First-principles data

With transition-state theory on optB88-vdW//r2SCAN+rVV10 (no better than guessing on published processes), we obtain for the initial uptake of HfI4 with no inhibitor on bare TiN(100) versus amorphous SiO2 with 4.1 OH per nm² (precursor at 10 Pa) (remark: r2SCAN+rVV10 missed its lab check on sticking probabilities; first steps on ideal surfaces, not a film's selectivity; one patch of a glass that a learned potential made; the reference surface relaxed to a lower form; the slab has a lower form; this approach missed its lab check on selectivity; uptake on TiN(100) may be too high) a decades of uptake selectivity, TiN(100) over SiO₂, at 150 °C of 0.0, a decades of uptake selectivity, TiN(100) over SiO₂, at 250 °C of 0.0 and a decades of uptake selectivity, TiN(100) over SiO₂, at 350 °C of 0.0.